Al4PAs3 (I-42m); GFN1-xTB (tight binding); atomic volume: 21.6 Å³ per atom